Simulation summary

Q: What does DFT (PBE) give for Ti3CN2 in C2/m (C2/m order)?
A: The density of electronic states g(E) within roughly 0.4 eV on either side of the Fermi level is 0.348 states/eV per atom.

Q: What does DFT (PBEsol) give for Pt₃Pd₅Si₈ in Pm, #6 (+3.6% shear strain between [001] and [010])?
A: The density of electronic states g(E) within roughly 0.4 eV on either side of the Fermi level is 0.258 states/eV per atom, the energy difference ΔE with respect to the unstrained lattice is 5.215 meV per atom and the shearing stress is 3.158 GPa.

Q: What does DFT (PBEsol) give for CuInAl in Amm2, #38?
A: The density of electronic states g(E) within roughly 0.4 eV on either side of the Fermi level is 0.343 states/eV per atom.

Q: What does PBE+D3(BJ) give for WMo₂VTe₈ in Pm, #6 (+1% biaxial strain in the (001) plane, other dimensions held)?
A: The density of electronic states g(E) within roughly 0.4 eV on either side of the Fermi level is 0.375 states/eV per atom, the energy difference ΔE with respect to the unstrained lattice is 2.713 meV per atom and the half-trace of the in-plane stress tensor (compression negative) is 1.784 GPa.

Task: estimate the rev-vdW-DF2 result for WHf₃Se₂Te₆ in P3m1, #156.
Answer: density of electronic states g(E) within roughly 0.4 eV on either side of the Fermi level 0.448 states/eV per atom

Q: What does revPBE give for TaW₂Mo₂C₅ in P3m1, #156 (P3m1 order with 20% unlike pairs)?
A: The density of electronic states g(E) within roughly 0.4 eV on either side of the Fermi level is 0.295 states/eV per atom.

Task: estimate the DFT (PBEsol) result for WS₃ in P4̄2₁m, #113 (remark: doubtful).
Answer: density of electronic states g(E) within roughly 0.4 eV on either side of the Fermi level 0.524 states/eV per atom

Q: What does DFT (PBEsol) give for Mo₃P in I4̄2m, #121 (-2.25% uniaxial strain along [001], other dimensions held)?
A: The density of electronic states g(E) within roughly 0.4 eV on either side of the Fermi level is 0.669 states/eV per atom, the energy difference ΔE with respect to the unstrained lattice is 10.75 meV per atom and the σ (uniaxial, tension positive) is -11.01 GPa.